DFT results

At the r²SCAN+rVV10 level, an individual Cu atom on the (100) surface of Ir shows a distance to the nearest Ir atom (at its lowest site) of 2.53 Å, a height above the clean surface's outermost atom (at its lowest site) of 1.64 Å, a Bader charge (at its lowest site) of 0.27 e and a magnitude of its Hirshfeld spin moment (at its lowest site) of 0.00 μB.